Simulation summary

With PBEsol, we obtain for lutetium replacing lead in PbSe2 [No. 140] (1 in 8) a unit-cell edge length a of 6.368 Å, a unit-cell parameter c of 7.601 Å, an average bond length at the dopant site (8 nearest neighbors) of 2.926 Å and a change in average atomic volume of -1.907 %.

Calculations on a neutral vacancy on the arsenic sublattice (site 4 of 5) in As5GaIn5N [No. 1] (24-atom cell, from the pure elements) with MACE-MPA-0+D3(BJ) (machine-learned potential) yield an E_form of 1.75 eV.

With HSE06, we obtain for the (10-10) surface of Y3PdAl5 [P-62m] (18.1 Å film) (remark: doubtful: it includes the strain energy of another functional's geometry) a surface energy of 1.55 J/m².

Calculations on Ba2MnO6Po (110) [No. 225] (8.7 Å film) with vdW-DF-C09 (remark: not the ground state; doubtful: it includes the strain energy of another functional's geometry) yield a surface energy of 1.58 J/m².

Calculations on oxygen replacing phosphorus (site 5 of 5) in Al3As3Ga5P5 [No. 6] (1 in 10) with HSE06 (remark: doubtful: it includes the strain energy of another functional's geometry) yield a substitution energy of -0.91 eV.

Calculations on Ti5NiGa4 [P4/mmm] with LDA yield a DOS within ~0.2 eV of EF of 0.789 states/eV per atom.

Calculations on a neutral Ni-on-Hf antisite (15-fold site) in Hf5IrNi2 [Fmmm] (32-atom cell) with PBEsol yield a DOS within ~0.4 eV of EF of 0.966 states/eV per atom.

Calculations on Ag2CaZn2 (100) [No. 139] (8.3 Å film) with PBEsol yield a work function of 3.78 eV.

As measured, AsRhS (phase not stated) has a band gap of 1.2 eV. With r2SCAN+SOC, we obtain for AsRhS [No. 31] a theoretical energy gap of 0.26 eV.

Calculations on AsGa2In2P3 [No. 35] with HSE06 (remark: doubtful: the result may have an error that comes from the set-up or the analysis) yield a bulk modulus K of 79 GPa.

Calculations on Al4Ni2PtRu (110) [No. 99] (10.6 Å film) with HSE06 (remark: doubtful: it includes the strain energy of another functional's geometry) yield a surface energy of 1.75 J/m².

Calculations on the (100) surface of EuGa2Al2 [I4/mmm] (8.4 Å film) with r2SCAN yield a net spin moment of 1.46 μ_B/atom.

With r2SCAN+D4, we obtain for Cl substituting for S (next to 1 Sb) in Rb2Ba3Cu2Sb2S10 [P-1] (1 in 20) (remark: doubtful: it includes the strain energy of another functional's geometry) a substitution energy of -0.77 eV.

With HSE06, we obtain for Ga3As2Sb [Cmc21] a unit-cell edge length a of 4.118 Å, a cell parameter along the b axis of 21.38 Å, a unit-cell parameter c of 6.774 Å, a ρ of 5.356 g/cc, an average distance from each atom to its closest neighbor of 2.490 Å and a minimum distance between any two atoms of 2.463 Å.

With LDA, we obtain for ordered In0.75Al0.25Sb [No. 12] a DOS within ~0.2 eV of EF of 0.594 states/eV per atom.

Calculations on the (11-20) surface of MgYNi2Si2 [P-3m1] (8.1 Å film) with r2SCAN yield a surface energy of 1.56 J/m².

Calculations on CuKTe (11-20) [No. 194] (6.6 Å film) with r2SCAN yield a surface energy of 0.37 J/m².

Calculations on a neutral vacancy on the hafnium sublattice in HfMoNiTi [No. 99] (32-atom cell) with HSE06 yield a DOS within ~0.4 eV of EF of 0.629 states/eV per atom.

With r2SCAN+rVV10, we obtain for Bi2FeHfO6 [No. 14] a net spin moment of 0.40 μ_B/atom.

Calculations on PdTa5 (110) [No. 123] (9.3 Å film) with HSE06 (remark: doubtful: it includes the strain energy of another functional's geometry) yield a surface energy of 2.57 J/m².

With HSE06, we obtain for a neutral vacancy on the scandium sublattice in CaN4Sc2Si [No. 63] (48-atom cell) a theoretical widest band gap in the vicinity of the Fermi level of 0.905 eV, a theoretical energy gap between occupied and unoccupied states of 0.000 eV, a net magnetic moment of the simulation cell (spin only) of 3 μB and a maximum local spin moment of 0.560 μB.

Calculations on Sc5Co4Ga [P4/mmm] with PBEsol yield a DOS within ~0.2 eV of EF of 0.508 states/eV per atom and a maximum local spin moment of 0.404 μB.

Calculations on Mg3Y3Au2Cu [P-62m] with WC (remark: doubtful: it includes the strain energy of another functional's geometry) yield a formation energy per atom of -0.54 eV atom⁻¹.

With HSE06, we obtain for AlHf2N MAX phase a DOS within ~0.4 eV of EF of 0.282 states/eV per atom.